In the lab, bulk CaF2 (Fm-3m) shows a band gap of 12.0 eV (approximate value). the (311) cubic calcium fluoride surface (6.5 Å film) was studied in HSEsol, where its computed band gap equals 8.16 eV.
the (110) monoclinic Pd5Ge surface (space group C2/m, no. 12) (8.9 Å film) was studied in HSE, where its work function equals 4.93 eV.
N substituting for O (4-fold site) in Rb2Li2ThO4 (space group C2/m) (1 in 16) was studied in r2SCAN+D4 (remark: doubtful: it includes the strain energy of another functional's geometry), where its substitution energy equals 5.35 eV.
Within r²SCAN, orthorhombic PrNiON (space group Pmmm, no. 47) is found to have a net moment of 0.43 μB per atom.
the (11-20) trigonal CdGa2HfO6 surface (space group P-3m1, no. 164) (5.1 Å film) was studied in GGA-PBEsol, where its surface energy equals 0.97 J/m².
the (0001) rhombohedral AgCu8 surface (space group R-3, no. 148) (6.3 Å film) was studied in r2SCAN+SOC, where its density of states within about 0.2 eV of the Fermi level equals 0.280 states/eV per atom.
A sheet of ZrVSnSe6 (space group Cm) (1 layer) was studied in DFT-LDA, where its net moment equals 0.11 μB per atom.
A lead-on-silver substitution in orthorhombic Ba2AgO3 (space group Immm, no. 71) (20% Pb) was studied in rVV10, where its density of states within about 0.4 eV of the Fermi level equals 0.134 states/eV per atom.